Tl2MnCl4 [I4/mmm, #139] | r²SCAN+rVV10 | magnetization M: 0.00 μ_B/atom
Ti2Ge3 [Cmce], (110) surface | r2SCAN | surface energy per unit area: 1.28 J m⁻²
Cd2P2O7 [C2/c] | r2SCAN | formation energy from the elements: -2.12 eV/atom
CaNiAs2 [Cmcm, #63] | r2SCAN | ρ_calc: 5.52 g/cm^3 | decomposition energy ΔE_d (compound minus competing phases): 38 meV per atom | cohesion energy: 3.88 eV/atom | electronic DOS g(E_F): 0.36 per eV per atom